Crystal  Symmetry  System  Functional  Remark  Result
interstitial oxygen in amorphous indium zinc oxide (In:Zn = 1:5)  -  site that relaxes to a peroxide ion in charge state 0, with one O bonded to two In at 2.16 and 2.21 Å and the second O to two Zn at 1.97 and 2.00 Å  HSE06 (relaxed in HSE06)  a learned potential made the glass; not checked against measurements, and a related check on crystals missed; the RPA puts such levels lower in energy; one site in one model; includes a lasting rearrangement of the glass  (2-/0) charge transition level below the CBM 0.93 eV
2H-molybdenum diselenide  P6₃/mmc, hexagonal  Au interstitial defect  r²SCAN+rVV10 with HSE06 band edges  a lower state may be missing; such peaks were too low in GaN  PL peak position for radiative hole capture by the 0 charge state 0.83 eV
atomic N adsorbed on α-quartz SiO2(0001) with 9.7 F per nm²  -  at an adsorbate coverage of 0.70 per square nanometre  r²SCAN+rVV10  at best metastable, as a reacted form is lower in r2SCAN+rVV10  net charge of the adsorbed species by Bader partitioning 0.01 e; E_vac(after adsorption) − E_vac(before adsorption) -0.02 eV; absolute value of the Hirshfeld magnetic moment on the adsorbate 2.92 μB
hydroxylated monoclinic HfO2(-111), with 2.3 terminal OH and 2.3 bridging OH per nm²  -  W atom (in C5O5W; bonded to 5 C, and to O of the surface) of the adsorbed product of the step W(CO)6 → W(CO)5* + CO, coverage 0.76 per nm²  HSE06 ΔSCF on r²SCAN+rVV10 geometries  its lab check passed, but had no case like this; its calibration, in a metal, may not carry over; the product may have lower forms; less sure for a transition metal in a compound  W 4f7/2 core ionization energy (relative to the vacuum level of the surface with no adsorbate, calibrated using one experimental peak) 36.56 eV
SiO₂ layer on the 4H-SiC(112̄0) surface  -  C atom (bonded to 3 Si at 1.75 to 1.78 Å; 2.9 Å from the defect's centre; 1.0 Å into the 4H-SiC from the interface) at a C vacancy (charge 0; 2.2 Å into the 4H-SiC from the interface) in a stack  PBEsol ΔSCF on HSE06 geometries  atoms' shifts narrowly missed their lab check; one small model of the interface; atoms move off their sites  C 1s core-level shift relative to the same atom in the defect-free structure -3.59 eV; C 1s core-level shift in the initial-state approximation, with respect to the same atom in the absence of the defect -3.26 eV; C 1s ΔBE, final-state part (with defect minus without, same atom) -0.33 eV
gas-phase ligand-exchange reaction Ga(C₂H₅)(CH₃)₂ + Al(CH₃)₃ → Ga(CH₃)₃ + Al(C₂H₅)(CH₃)₂  -  -  collision-limit rate theory on ωB97M-V//ωB97X-D3(BJ)  not checked against measurements; no saddle was found, and the real rate may be far lower  log10 rate constant (upper bound, cm3 molecule-1 s-1, 100 °C, high-P limit) -10.1; log10 rate constant (upper bound, cm3 molecule-1 s-1, 200 °C, high-P limit) -10.0; log10 rate constant (upper bound, cm3 molecule-1 s-1, 300 °C, high-P limit) -9.9; log10 rate constant (upper bound, cm3 molecule-1 s-1, 400 °C, high-P limit) -9.8
bare TiN(100)  -  surface Ti atom (bonded to 5 N, and to C of the adsorbate; 0.1 Å above the adsorbate-free surface's top heavy atom) beside the adsorbed product of the step AlEt3 → AlEt2* + Et*, coverage 0.86 per nm²  RPBE ΔSCF on r²SCAN+rVV10 geometries  its lab check passed, but had no case like this; the product may have lower forms  XPS chemical shift of Ti 2p3/2 from the substrate component 0.24 eV
a-In–Ga–Zn–O with cation ratio In:Ga:Zn = 2:1:3  -  O atom (bonded to 2 In and 2 Zn; 2.59 Å from the defect) at interstitial H (charge -1; as a hydroxyl; nearest metals Zn at 2.5 Å, In at 2.5 Å, Zn at 2.5 Å, Zn at 2.6 Å and In at 2.7 Å)  LAK on r²SCAN geometries  such values missed their lab check; a learned potential made the glass; it may ionize in a larger cell; metals trap two of the electrons, and in HSE06 such forms are almost never as stable as charge +1  ¹⁷O quadrupole coupling constant (C_Q) -1.41 MHz